Calculated properties

Formula, Symmetry, Method, Result
triclinic K2TlAuCl6, "P-1, No. 2", r2SCAN+rVV10, electron density of states mass 0.93 m_e; effective density of conduction states at 300 K 2.2e+19 per cm³; distance to the next conduction band 2.78 eV; hole mass 0.94 m_e; hole density of states mass 1.3 m_e; effective density of valence states at 300 K 3.6e+19 per cm³
Er2Co(SO4)2(TeO3)2, P-1, r2SCAN+U, elastic constant (C11) 110 GPa; elastic constant (C12) 22.1 GPa; elastic constant (C13) 39.1 GPa; elastic constant (C22) 110 GPa; elastic constant (C23) 38.2 GPa; elastic constant (C33) 82.9 GPa
rhombohedral RuPt4, "R-3m, No. 166", DFT (r2SCAN), states at Fermi level with spin-orbit coupling 1.34 per eV per atom; cohesive energy with spin-orbit coupling 5.33 eV/atom
orthorhombic Mn5Rh6In, "Immm, No. 71", DFT (r2SCAN), "electrons per atom (filled shells, Mn 3d) 5.5; band centre from the Fermi level (filled shells, Mn 3d) -2.80 eV; electrons per atom (filled shells, Rh 4d) 8.5; band centre from the Fermi level (filled shells, Rh 4d) -2.49 eV; electrons per atom (filled shells, In 5s) 1.2; band centre from the Fermi level (filled shells, In 5s) -6.53 eV"